Simulation summary

## Ge<sub>3</sub>SiC<sub>2</sub> (space group P3m1, #156), at 8 GPa
GGA-PBEsol results
density of electronic states g(E) within roughly 0.2 eV on either side of the Fermi level: 0.297 states/eV per atom

## scandium (space group Im-3m, #229)
rVV10 results
density of electronic states g(E) within roughly 0.2 eV on either side of the Fermi level: 2.564 states/eV per atom
mean Fermi speed: 2.282 10⁵ m/s

## Pt2AuAg (space group P2/m)
GGA-PBEsol results
density of electronic states g(E) within roughly 0.2 eV on either side of the Fermi level: 0.487 states/eV per atom
mean Fermi speed: 6.288 10⁵ m/s

## PtPdSTe (space group R3m, #160), on the lattice of PtNiSTe
rev-vdW-DF2 results
density of electronic states g(E) within roughly 0.2 eV on either side of the Fermi level: 0.592 states/eV per atom
mean Fermi speed: 5.468 10⁵ m/s

## WMo (space group R-3m, #166)
LDA results
density of electronic states g(E) within roughly 0.2 eV on either side of the Fermi level: 0.752 states/eV per atom
mean Fermi speed: 7.170 10⁵ m/s
energy relative to the P21/m phase: 413.1 meV atom⁻¹

## HfTi<sub>3</sub>N<sub>2</sub> (space group Amm2, #38), +1% uniaxial strain along [010]
RPBE results
density of electronic states g(E) within roughly 0.2 eV on either side of the Fermi level: 0.504 states/eV per atom
strain energy: 1.271 meV atom⁻¹
stress along the uniaxial loading direction (positive for tension): 2.981 GPa

## hcp elemental ruthenium, -2.4% biaxial strain in the (10-10) plane, other dimensions held
PW91 results
density of electronic states g(E) within roughly 0.2 eV on either side of the Fermi level: 0.768 states/eV per atom
mean Fermi speed: 7.056 10⁵ m/s
strain energy: 41.28 meV atom⁻¹
mean in-plane stress σ<sub>∥</sub> (positive = tensile): -21.48 GPa

## CoNi3Al4 (space group Im-3m)
LDA results
density of electronic states g(E) within roughly 0.2 eV on either side of the Fermi level: 0.645 states/eV per atom
highest spin magnetic moment among all atomic sites: 0.000 μB

## NiCu<sub>2</sub>Al (space group F-43m, #216), at 3 GPa
rVV10 results
density of electronic states g(E) within roughly 0.2 eV on either side of the Fermi level: 0.410 states/eV per atom
mean Fermi speed: 7.986 10⁵ m/s

## GaB<sub>2</sub>Sb<sub>3</sub> (space group P3m1, #156)
RPBE results
density of electronic states g(E) within roughly 0.2 eV on either side of the Fermi level: 0.057 states/eV per atom

## rocksalt vanadium(IV) carbide
GGA-PBEsol results
density of electronic states g(E) within roughly 0.2 eV on either side of the Fermi level: 0.546 states/eV per atom
mean Fermi speed: 4.813 10⁵ m/s
G<sub>H</sub>: 229.7 GPa
aggregate Young's modulus Y (VRH): 559.2 GPa
elastic constant C<sub>11</sub>: 705.1 GPa
elastic constant C<sub>12</sub>: 141.6 GPa
experimental value: shear modulus = 157 GPa (298 K), Young's modulus = 421.69 GPa (293 K)

## Ga<sub>2</sub>Te<sub>2</sub>S, 2D form
r²SCAN results
density of electronic states g(E) within roughly 0.2 eV on either side of the Fermi level: 0.350 states/eV per atom

## cubic perovskite strontium cobaltate (space group Pm-3m, #221), -1% biaxial strain in the (001) plane
rSCAN results
density of electronic states g(E) within roughly 0.2 eV on either side of the Fermi level: 0.600 states/eV per atom
spin polarization P close to the Fermi level: -70.27 %
highest spin magnetic moment among all atomic sites: 2.121 μB
strain energy: 0.317 meV atom⁻¹
mean in-plane stress σ<sub>∥</sub> (positive = tensile): -1.465 GPa
experimental value: SrCoO3 (cubic perovskite, Pm-3m): ordered moment = 2.5 μB (single crystal, for Co, high-pressure synthesis)

## B11 TiCu, +2.25% biaxial strain in the (001) plane
GGA-PBEsol results
density of electronic states g(E) within roughly 0.2 eV on either side of the Fermi level: 0.605 states/eV per atom
mean Fermi speed: 3.748 10⁵ m/s
strain energy: 6.743 meV atom⁻¹
mean in-plane stress σ<sub>∥</sub> (positive = tensile): 4.117 GPa

## calcite-type iron(III) borate, +1.6% uniaxial strain along [0001]
GGA-PBEsol results
remark: not the ground state
density of electronic states g(E) within roughly 0.2 eV on either side of the Fermi level: 0.733 states/eV per atom
spin polarization P close to the Fermi level: -41.19 %
highest spin magnetic moment among all atomic sites: 3.884 μB
strain energy: 0.953 meV atom⁻¹
stress along the uniaxial loading direction (positive for tension): 2.624 GPa
experimental value: unstrained FeBO3 (R-3c): ordered moment = 4.7 μB (for Fe, 77 K)

## TaNbAsP (space group Pmm2), -1.5% biaxial strain in the (001) plane
GGA-PBEsol results
remark: doubtful
density of electronic states g(E) within roughly 0.2 eV on either side of the Fermi level: 0.129 states/eV per atom

## iron diantimonide (space group Pnnm, #58)
r²SCAN results
density of electronic states g(E) within roughly 0.2 eV on either side of the Fermi level: 0.399 states/eV per atom
spin polarization P close to the Fermi level: -58.74 %
highest spin magnetic moment among all atomic sites: 1.463 μB

## Ni<sub>2</sub>PAs (space group P-6m2, #187), +2% biaxial strain in the (0001) plane
LDA results
density of electronic states g(E) within roughly 0.2 eV on either side of the Fermi level: 0.550 states/eV per atom
strain energy: 9.140 meV atom⁻¹
mean in-plane stress σ<sub>∥</sub> (positive = tensile): 5.364 GPa

## AlB2-type zirconium boride, +2.4% uniaxial strain along [11-20]
GGA-PBE results
density of electronic states g(E) within roughly 0.2 eV on either side of the Fermi level: 0.109 states/eV per atom
strain energy: 9.069 meV atom⁻¹
stress along the uniaxial loading direction (positive for tension): 11.74 GPa

## TiSnTaS<sub>6</sub> (space group P3m1, #156), +2% biaxial strain in the (0001) plane, other dimensions held
PBE+D3(BJ) results
density of electronic states g(E) within roughly 0.2 eV on either side of the Fermi level: 0.313 states/eV per atom
strain energy: 8.036 meV atom⁻¹
mean in-plane stress σ<sub>∥</sub> (positive = tensile): 3.430 GPa

## TaPbS<sub>2</sub> (space group P6<sub>3</sub>/mmc, #194), -1.6% biaxial strain in the (0001) plane
GGA-PBEsol results
remark: doubtful
density of electronic states g(E) within roughly 0.2 eV on either side of the Fermi level: 0.362 states/eV per atom

## V (space group Im-3m), +1.5% biaxial strain in the (110) plane, other dimensions held
GGA-PBE results
density of electronic states g(E) within roughly 0.2 eV on either side of the Fermi level: 1.761 states/eV per atom
mean Fermi speed: 3.949 10⁵ m/s
strain energy: 7.646 meV atom⁻¹
mean in-plane stress σ<sub>∥</sub> (positive = tensile): 5.325 GPa

## W2Ti2Si3Ge (space group Pmm2)
SCAN results
density of electronic states g(E) within roughly 0.2 eV on either side of the Fermi level: 0.357 states/eV per atom

## Fe<sub>2</sub>AsCl, 2D form, +0.8% uniaxial strain along a shortest lattice vector
GGA-PBE results
density of electronic states g(E) within roughly 0.2 eV on either side of the Fermi level: 0.456 states/eV per atom
spin polarization P close to the Fermi level: 34.59 %
highest spin magnetic moment among all atomic sites: 2.314 μB

## Li2PdIn (space group F-43m), on the lattice of Li2PdAl
SCAN results
density of electronic states g(E) within roughly 0.2 eV on either side of the Fermi level: 0.312 states/eV per atom
mean Fermi speed: 10.12 10⁵ m/s

## NaBaNbBiO6 (space group F-43m)
LDA results
density of electronic states g(E) within roughly 0.2 eV on either side of the Fermi level: 0.180 states/eV per atom

## bcc iridium
GGA-PBEsol results
density of electronic states g(E) within roughly 0.2 eV on either side of the Fermi level: 1.865 states/eV per atom
mean Fermi speed: 3.664 10⁵ m/s
spin polarization P close to the Fermi level: -11.00 %
highest spin magnetic moment among all atomic sites: 0.411 μB
energy relative to fcc: 667.0 meV atom⁻¹

## L12 TaIr<sub>3</sub> (space group Pm-3m, #221), +0.75% biaxial strain in the (001) plane
WC results
density of electronic states g(E) within roughly 0.2 eV on either side of the Fermi level: 0.373 states/eV per atom
mean Fermi speed: 6.007 10⁵ m/s

## GaAlNAs (space group P3m1, #156), +2.4% uniaxial strain along [11-20]
r2SCAN+rVV10 results
density of electronic states g(E) within roughly 0.2 eV on either side of the Fermi level: 0.075 states/eV per atom

## hcp aluminium (space group P6<sub>3</sub>/mmc, #194), started as hcp
PBE+D3(BJ)-ATM results
density of electronic states g(E) within roughly 0.2 eV on either side of the Fermi level: 0.419 states/eV per atom
mean Fermi speed: 14.58 10⁵ m/s
G<sub>H</sub>: 25.16 GPa
aggregate Young's modulus Y (VRH): 68.54 GPa
elastic constant C<sub>11</sub>: 128.7 GPa
elastic constant C<sub>12</sub>: 62.80 GPa
experimental value: Al (Fm-3m): Young's modulus = 70 GPa (thin rod); Al (fcc, Fm-3m): shear modulus = 26.5 GPa (polycrystal)

## LiPbTiH<sub>6</sub> (space group F-43m, #216)
LDA results
density of electronic states g(E) within roughly 0.2 eV on either side of the Fermi level: 0.442 states/eV per atom
highest spin magnetic moment among all atomic sites: 0.051 μB

## CdSn3O4 (space group Pmm2), at 1.5 GPa
LDA results
remark: doubtful
density of electronic states g(E) within roughly 0.2 eV on either side of the Fermi level: 0.125 states/eV per atom